| compound | symmetry | system | theory | density of states within about 0.2 eV of the Fermi energy [states/eV per atom] |
|---|---|---|---|---|
| Cu2GeSe4 | I-42m | (101) surface, 9.5 Å film | PBEsol | 0.634 |
| HfTiGe2Si2 | F222 | (110) surface, 8.7 Å film | PBE | 0.539 |
| tetragonal lanthanum palladium antimonide (LaPd₂Sb₂) | P4/nmm, tetragonal | - | r²SCAN | 0.348 |
| CaSb2 | P21/m | (010) surface, 10.7 Å film | PBE | 0.611 |